{"formula": "Y/Ta co-substituted Pca2₁ HfO2 (Y on 12.5% of cation sites, Ta on 12.5% of cation sites)", "case": "mechanically free, single SQS configuration Hf24Y4Ta4O64, uniform polarization flip, spacer layers turn polar and polar layers turn into spacers", "xc": "r2SCAN+rVV10", "remark": "not checked against measurements", "energy difference between the reversed and initial states at fixed dopant positions [meV per formula unit]": -6.9, "c-axis spontaneous polarization, half the polarization change on switching [μC/cm²]": 52.8}
{"formula": "polar orthorhombic (Pca21) HfO2 with Al on 6.25% of the cation sites and compensating vacancies on 1.56% of the O sites", "case": "(111) film at -1% biaxial strain, one quasi-random Hf30Al2O63 cell, uniform polarization reversal with the polar and spacer layers swapping roles", "xc": "r2SCAN+rVV10", "remark": "not checked against measurements", "energy difference between the reversed and initial states at fixed dopant positions [meV per formula unit]": 17.4, "c-axis spontaneous polarization, half the polarization change on switching [μC/cm²]": 44.1, "spontaneous polarization along the film normal [μC/cm²]": 26.1}
{"formula": "In/Ta co-substituted Pca2₁ ZrO2 (In on 6.25% of cation sites, Ta on 6.25% of cation sites)", "case": "mechanically free, single SQS configuration Zr28In2Ta2O64, uniform polarization flip, spacer layers turn polar and polar layers turn into spacers", "xc": "r2SCAN+rVV10", "remark": "not checked against measurements", "energy difference between the reversed and initial states at fixed dopant positions [meV per formula unit]": 1.2, "c-axis spontaneous polarization, half the polarization change on switching [μC/cm²]": 53.5}
{"formula": "Ca/Ta co-substituted Pca2₁ ZrO2 (Ca on 3.12% of cation sites, Ta on 6.25% of cation sites)", "case": "mechanically free, single SQS configuration Zr29Ta2CaO64, uniform polarization flip, spacer layers turn polar and polar layers turn into spacers", "xc": "r2SCAN+rVV10", "remark": "not checked against measurements", "energy difference between the reversed and initial states at fixed dopant positions [meV per formula unit]": 0.2, "c-axis spontaneous polarization, half the polarization change on switching [μC/cm²]": 53.8}
{"formula": "polar o-Hf0.5Zr0.5O2 with 6.25% of the cations replaced by Ga and 1.56% of the O sites left vacant as compensation", "case": "(001) epitaxial film, biaxial strain of +1%, alloy modelled by one Hf15Zr15Ga2O63 SQS, spatially uniform switching via a tetragonal structure", "xc": "r2SCAN", "remark": "not checked against measurements; the tetragonal structure is distorted", "energy difference between the reversed and initial states at fixed dopant positions [meV per formula unit]": 30.3, "c-axis spontaneous polarization, half the polarization change on switching [μC/cm²]": 38.4}
{"formula": "polar o-ZrO2 with 6.25% of the cations replaced by B and 1.56% of the O sites left vacant as compensation", "case": "0 GPa, one Zr30B2O63 quasirandom supercell, spatially uniform +P to −P switching, tetragonal pathway", "xc": "r2SCAN", "remark": "not checked against measurements; the tetragonal structure is distorted", "energy difference between the reversed and initial states at fixed dopant positions [meV per formula unit]": 6.9, "c-axis spontaneous polarization, half the polarization change on switching [μC/cm²]": 44.3}
{"formula": "polar orthorhombic (Pca21) HfO2 with Gd on 12.5% of the cation sites and Ta on 12.5% of the cation sites", "case": "stress-free, one quasi-random Hf24Gd4Ta4O64 cell, uniform polarization reversal with the polar and spacer layers swapping roles", "xc": "r2SCAN+rVV10", "remark": "not checked against measurements", "energy difference between the reversed and initial states at fixed dopant positions [meV per formula unit]": -9.4, "c-axis spontaneous polarization, half the polarization change on switching [μC/cm²]": 52.6}
{"formula": "polar o-Hf0.5Zr0.5O2 with 6.25% of the cations replaced by Al and 1.56% of the O sites left vacant as compensation", "case": "Hf15Zr15Al2O63 SQS (one configuration), (111) film strained biaxially by 0%, collective polarization reversal with role reversal of polar and spacer layers", "xc": "LDA", "remark": "not checked against measurements", "energy difference between the reversed and initial states at fixed dopant positions [meV per formula unit]": 25.9, "c-axis spontaneous polarization, half the polarization change on switching [μC/cm²]": 45.3}
{"formula": "orthorhombic Pca2_1 Hf0.5Zr0.5O2 with Gd and Sc on 3.12% and 3.12% of the cation sites and compensating V_O on 1.56% of the O sites", "case": "mechanically free, single SQS configuration Hf15Zr15GdScO63, uniform polarization flip, spacer layers turn polar and polar layers turn into spacers", "xc": "r2SCAN", "remark": "not checked against measurements", "energy difference between the reversed and initial states at fixed dopant positions [meV per formula unit]": 10.1, "c-axis spontaneous polarization, half the polarization change on switching [μC/cm²]": 46.8}
{"formula": "ZrO2:Ti (Pca2₁, Ti on 6.25% of cation sites)", "case": "(001) film, -2% biaxial strain, Zr30Ti2O64 SQS cell, homogeneous polarization switching via Pbcm with O crossing the cation planes", "xc": "LDA", "remark": "not checked against measurements", "energy difference between the reversed and initial states at fixed dopant positions [meV per formula unit]": 0.2, "c-axis spontaneous polarization, half the polarization change on switching [μC/cm²]": 65.3}
{"formula": "polar o-Hf0.5Zr0.5O2 with 3.12% of the cations replaced by Pb and 1.56% of the O sites left vacant as compensation", "case": "mechanically free, single SQS configuration Zr16Hf15PbO63, uniform polarization flip, spacer layers turn polar and polar layers turn into spacers", "xc": "LDA", "remark": "not checked against measurements", "energy difference between the reversed and initial states at fixed dopant positions [meV per formula unit]": 26.1, "c-axis spontaneous polarization, half the polarization change on switching [μC/cm²]": 52.6}
{"formula": "In/Nb co-substituted Pca2₁ Hf0.5Zr0.5O2 (In on 12.5% of cation sites, Nb on 12.5% of cation sites)", "case": "mechanically free, single SQS configuration Hf12Zr12In4Nb4O64, uniform polarization flip, spacer layers turn polar and polar layers turn into spacers", "xc": "LDA", "remark": "not checked against measurements", "energy difference between the reversed and initial states at fixed dopant positions [meV per formula unit]": -0.9, "c-axis spontaneous polarization, half the polarization change on switching [μC/cm²]": 56.7}
{"formula": "polar o-Hf0.5Zr0.5O2 with 3.12% of the cations replaced by Zn and 1.56% of the O sites left vacant as compensation", "case": "mechanically free, single SQS configuration Zr16Hf15ZnO63, uniform polarization flip, spacer layers turn polar and polar layers turn into spacers", "xc": "PBEsol", "remark": "not checked against measurements", "energy difference between the reversed and initial states at fixed dopant positions [meV per formula unit]": 17.9, "c-axis spontaneous polarization, half the polarization change on switching [μC/cm²]": 50.8}
{"formula": "orthorhombic Pca2_1 Hf0.5Zr0.5O2 with La and Ga on 3.12% and 3.12% of the cation sites and compensating V_O on 1.56% of the O sites", "case": "mechanically free, single SQS configuration Hf15Zr15LaGaO63, uniform polarization flip, spacer layers turn polar and polar layers turn into spacers", "xc": "r2SCAN+rVV10", "remark": "not checked against measurements", "energy difference between the reversed and initial states at fixed dopant positions [meV per formula unit]": 18.3, "c-axis spontaneous polarization, half the polarization change on switching [μC/cm²]": 47.8}
{"formula": "polar o-HfO2 with 3.12% of the cations replaced by Mg and 1.56% of the O sites left vacant as compensation", "case": "mechanically free, single SQS configuration Hf31MgO63, uniform polarization flip, spacer layers turn polar and polar layers turn into spacers", "xc": "LDA", "remark": "not checked against measurements", "energy difference between the reversed and initial states at fixed dopant positions [meV per formula unit]": 20.4, "c-axis spontaneous polarization, half the polarization change on switching [μC/cm²]": 53.8}
{"formula": "La/Nb co-substituted Pca2₁ ZrO2 (La on 12.5% of cation sites, Nb on 12.5% of cation sites)", "case": "mechanically free, single SQS configuration Zr24La4Nb4O64, uniform polarization flip, spacer layers turn polar and polar layers turn into spacers", "xc": "LDA", "remark": "not checked against measurements; the polar phase is strongly distorted", "energy difference between the reversed and initial states at fixed dopant positions [meV per formula unit]": -7.5, "c-axis spontaneous polarization, half the polarization change on switching [μC/cm²]": 47.8}